| crystal | symmetry | case | theory | remark | valence band maximum below the vacuum level [eV] |
|---|---|---|---|---|---|
| ordered SrZr₀.₅Ti₀.₅O₃ | I4/m | (100) surface, 8.4 Å thick layer | PBE+U | - | 5.8 |
| molybdenum diselenide | - | two-dimensional (2D) nanosheet | GGA-PBEsol | - | 5.4 |
| Cd2In2O5 | P-3m1 | sheet, 1 layer | PBE+D4 | - | 7.9 |
| HfSSe | P3m1 | two-dimensional (2D) nanosheet, 5L | r²SCAN | doubtful | 6.0 |